Task: estimate the RPBE//rev-vdW-DF2 result for RuO2* on mixed Ru/Si-terminated RuSi(110) (CsCl structure) (remark: the same calculation in rev-vdW-DF2 missed its lab check; the surface itself rearranges).
Answer: adsorption energy (negative values indicate binding) -3.61 eV and formation energy with Ru(s), H2O(g) and H2(g) as reference states 1.66 eV

Q: What does rev-vdW-DF2//r²SCAN+rVV10 give for tBuOH adsorbed on hydroxylated monoclinic ZrO2(-111), with 4.5 bridging OH per nm² (molecular adsorption, coverage 0.75 nm⁻²) (remark: not checked against measurements; a bond of the surface opens)?
A: The E_ads (negative for stable adsorption) is -1.21 eV.

Task: estimate the r²SCAN+rVV10 result for AlEt3 adsorbed on bare α-Al2O3(0001) (molecular adsorption, coverage 0.73 nm⁻²) (remark: not checked against measurements; counts from the monomer, though the vapour can be largely dimers; at best metastable, as a reacted form is lower in r2SCAN+rVV10).
Answer: E_ads (negative for stable adsorption) -2.98 eV

Q: What does vdW-DF2 give for SiCl4 on an otherwise clean Ag(111) surface (molecular adsorption, coverage 0.87 nm⁻²) (remark: the same calculation in r2SCAN+rVV10 missed its lab check; at best metastable, as a reacted form is lower in r2SCAN+rVV10)?
A: The E_ads (negative for stable adsorption) is -0.35 eV.

Q: What does optB88-vdW//rev-vdW-DF2 give for HN(CH3)2(ads) on Mo(321) (remark: the same calculation in rev-vdW-DF2 missed its lab check)?
A: The adsorption energy (negative values indicate binding) is -1.47 eV and the ΔE_f (vs. CH4(g), NH3(g), H2(g)) is 0.41 eV.

Task: estimate the RPBE-D3//r²SCAN+rVV10 result for Si(100)-(2×1) with one NH2 and one H on each dimer (NH2 all on the same side of the row) and adsorbed SiCl4 (molecular adsorption, coverage 0.85 nm⁻²) (remark: not checked against measurements).
Answer: E_ads (negative for stable adsorption) -0.29 eV

Task: estimate the r²SCAN+rVV10 result for AsH3 adsorbed on hydroxylated m-HfO2(-111), 2.3 terminal + 2.3 bridging OH nm⁻² (molecular adsorption, coverage 0.76 nm⁻²) (remark: not checked against measurements).
Answer: E_ads (negative for stable adsorption) -0.68 eV

Q: What does HSE06-D3//r²SCAN+rVV10 give for NH2 on hydroxylated bixbyite Y2O3(111) with 3.1 bridging OH per nm² (molecular adsorption, coverage 0.52 nm⁻²) (remark: not checked against measurements)?
A: The E_ads (negative for stable adsorption) is -0.73 eV.

Q: What does HSE06-D3//r²SCAN+rVV10 give for adsorbed C2H6 on CH3-terminated amorphous SiO2, with 4.1 CH3 per nm² bonded to surface Si (molecular adsorption, coverage 0.69 nm⁻²) (remark: not checked against measurements; one small patch, and a learned potential made the glass)?
A: The E_ads (negative for stable adsorption) is -0.38 eV.

Q: What does HSE06-D3//r²SCAN+rVV10 give for iPrOH adsorbed on 4H-SiC(0001), with one H on each top Si atom (molecular adsorption, coverage 1.02 nm⁻²) (remark: not checked against measurements)?
A: The E_ads (negative for stable adsorption) is -0.30 eV.

Task: estimate the RPBE-D3//r²SCAN+rVV10 result for trimethyl(pyrrolidino)silane adsorbed on amorphous Si2N2O with 1.7 NH2, 3.4 OH and 3.4 NH per nm² (molecular adsorption, coverage 0.85 nm⁻²) (remark: not checked against measurements; one small patch, and a learned potential made the glass; the surface is metastable, as it has a lower form).
Answer: E_ads (negative for stable adsorption) -0.94 eV

Task: estimate the rev-vdW-DF2//r²SCAN+rVV10 result for β-phase Si3N4(10-10) with 4.5 NH2 and 4.5 NH per square nanometre and SiH4 adsorbed on it (molecular adsorption, coverage 0.76 nm⁻²) (remark: not checked against measurements).
Answer: E_ads (negative for stable adsorption) -0.28 eV

Q: What does rev-vdW-DF2 give for tBuCOOH adsorbed on TiN(111), with a full layer of NH in the places of the next N (molecular adsorption, coverage 1.08 nm⁻²) (remark: not checked against measurements; an idealized termination)?
A: The E_ads (negative for stable adsorption) is -0.56 eV.

Task: estimate the r²SCAN+rVV10 result for P(OMe)3 adsorbed on bare Cu(111) (molecular adsorption, coverage 1.14 nm⁻²) (remark: this method missed its lab check).
Answer: E_ads (negative for stable adsorption) -1.75 eV

Q: What does RPBE//rev-vdW-DF2 give for surface-bound CH3C(CH2)CH3 on silicon-terminated Mo3Si(110) (remark: the same calculation in rev-vdW-DF2 missed its lab check)?
A: The adsorption energy (negative values indicate binding) is 0.22 eV and the formation energy relative to CH4(g) and H2(g) is 3.89 eV.

Q: What does r²SCAN+rVV10 give for atomic O adsorbed on bare C54-TiSi2(001) (coverage 0.64 per nm²) (remark: not checked against measurements; the thin slab distorts; the surface is metastable, as it has a lower form)?
A: The E_ads (negative for stable adsorption) is -6.91 eV and the adsorption energy per half O2 molecule consumed, free O2 as reference is -4.07 eV.